First-principles data

trigonal Cs3KCr2Br9 in No. 164
functional: r2SCAN+U+rVV10
magnetization: 0.17 T

trigonal Ti5Cr7 in No. 164
functional: r2SCAN
smallest chromium–chromium separation d_min: 2.37 angstrom
shortest Ti–Cr bond length: 2.53 angstrom
smallest titanium–titanium separation d_min: 2.87 angstrom